Ge2STe3Y6(100) (C2/m), Y termination above TeS
functional: r2SCAN+rVV10
workfunction: 2.58 eV

As2IrRhTi2 (Pm), N-on-As substitution, Wyck. 1b, frac. coords. 0.12 0.5 0.88
functional: DD-RSH-CAM
trap level Et − Ev (−3/−4): 1.23 eV
trap depth Ec − Et (−3/−4): 0.33 eV

Mg0.75Zn0.25GeO3 (R-3), random solid solution
functional: r2SCAN meta-GGA
enthalpy of formation: -2.20 eV per atom

SrZr4(PO4)6 (R-3), N on O's site, site 18f at 0.0 0.18 0.09
functional: r2SCAN with HSE06 band edges
number of singly occupied orbitals in the +1 charge state: 2
number of singly occupied orbitals in the 0 charge state: 1
number of singly occupied orbitals in the -1 charge state: 0.00

ordered Sr0.5Ca0.5P (P-62m), Si-on-P substitution, Wyckoff 2e, x = 0, y = 0, z = 0.19
functional: r2SCAN+rVV10 with HSE06 band edges
trap level Et − Ev (+1/0): 0.19 eV
trap depth Ec − Et (+1/0): 0.94 eV
trap level Et − Ev (0/−1): 0.61 eV
trap depth Ec − Et (0/−1): 0.52 eV

frankdicksonite (BaF2), Sr-on-Ba substitution, growth conditions giving the lowest defect formation energy
functional: r2SCAN with HSE06 band edges
E_form at the VBM (q = +1): -2.02 eV
E_form at the VBM (q = 0): 0.00 eV
E_form at the VBM (q = -1): 8.43 eV
E_form at the VBM (q = -3): 26.25 eV

IOTm (P4/nmm), vacant I site
functional: r2SCAN+rVV10 with HSE06 band edges
ZPL (h⁺ capture at q = 0): 3.26 eV
dFC (hole capture, initial charge state 0): 0.67 eV
mean phonon energy ħω for hole capture at q = 0: 41 meV
lower bound on the electron–phonon coupling strength (Huang–Rhys S) for hole capture at defect charge 0: 16.3
classical activation barrier to radiationless hole capture at a centre of charge 0: 2.48 eV
free-to-bound emission peak (radiative hole capture, initial q = 0): 2.58 eV

Ba3OSb2 (Pbam), H interstitial defect
functional: r2SCAN+rVV10 with HSE06 band edges
number of singly occupied orbitals in the +1 charge state: 0.00
number of singly occupied orbitals in the 0 charge state: 1
number of singly occupied orbitals in the -1 charge state: 0.00